DFT results

| formula | system | theory | remark | binding energy (positive if bound) relative to interstitial F 4.7 Å into the amorphous SiO2 (Fermi level at the CBM of amorphous Al2O3) [eV] |
|---|---|---|---|---|
| an O vacancy with added F near the interface of amorphous Al2O3 on amorphous SiO2 | 1.2 Å into the amorphous Al2O3 from interface 2 | hybrid DFT (HSE06) | one site in one model; not checked against measurements | -1.74 |